When In2TeSe (P4mm) is calculated with DFT-HSE06 (remark: without LO-TO splitting), the highest phonon wavenumber at q = 0 (without LO–TO splitting) is 147 cm⁻¹.

When Li2CsSbBr6 (#148) is calculated with DFT-r2SCAN, the mean atomic volume is 36.6 Å³/atom.

We ran DFT-r2SCAN on Y5Ge2O12 (#12) and found that its lowest zone-center optical phonon frequency (negative if imaginary) is 123.4 cm⁻¹.

When AlPtMo5Nb (#25) is calculated with PET-MAD-S 1.6 (machine-learned potential), the shear modulus (VRH average) is 121.8 GPa, the E_VRH is 304.9 GPa, the VRH Poisson's ratio is 0.252, the longitudinal wave velocity of the polycrystalline aggregate is 5.899 km s⁻¹, the speed of sound (shear waves, polycrystal) is 3.396 km s⁻¹ and the Debye temperature (elastic) is 449.1 K.

We ran MS1 on Al4Cu2Ni (#139) and found that its mean atomic volume is 13.8 Å³/atom.

We ran DFT-PBEsol on Al4MgSr (#191) (-1% uniaxial strain along [11-20]) and found that its electronic density of states near the Fermi level (within about 0.2 eV) is 0.506 states/eV per atom.

When Ga4PAsSb2 (R3m) (at 6 GPa) is calculated with HISS (remark: doubtful), the theoretical bandgap energy is 0.68 eV.

We ran optPBE-vdW on arsenic(III) selenide (#166) (+3.6% biaxial strain in the (0001) plane) and found that its E(ε) − E(0) is 18.71 meV/atom and its mean in-plane stress σ∥ (positive = tensile) is 3.285 GPa.

When YScIn2N4 (P4mm) (+2% biaxial strain in the (001) plane) is calculated with DFT-PBEsol, the lowest zone-center optical phonon frequency (negative if imaginary) is -79.09 cm⁻¹.

We ran DFT-r2SCAN on Pt3Si2 (#166) and found that its electronic density of states near the Fermi level (within about 0.2 eV) is 0.498 states/eV per atom.

When WPbF6 (#148) is calculated with SevenNet-0 (machine-learned potential), the shear modulus (VRH average) is 7.17 GPa, the E_VRH is 17.43 GPa, the stiffness matrix element C11 is 16.44 GPa, the stiffness matrix element C12 is 0.48 GPa, the stiffness matrix element C13 is 12.51 GPa and the stiffness matrix element C33 is 32.91 GPa.

We ran DFT-HSE06 on FeCuSrB2 (#119) (remark: doubtful) and found that its E_f is 0.23 eV atom⁻¹.